| formula | case | theory | remark | a_iso(⁹¹Zr) [MHz] |
|---|---|---|---|---|
| monoclinic zirconium dioxide | nitrogen-tantalum pair (N_{O}–Ta_{Zr}), charge -1, spin 1/2, on the O site with 4 Zr at a mean 2.21 Å, about C1 symmetry, nucleus: Zr with 6 O at 2.08 to 2.29 Å and 1 N at 2.12 Å, 3.93 Å from the atom with the most spin | DD-PBE0 on HSE06 geometries | hardly checked against measurements for such a metal; the isotropic part is numerically unsure by about 3 MHz; the isotropic part lacks core polarization | -2.30 |